Within r2SCAN, a (001) slab of Ni8SnAs2 (P-1, triclinic) (thickness t = 18.0 Å) is found to have a work function φ of 4.84 eV.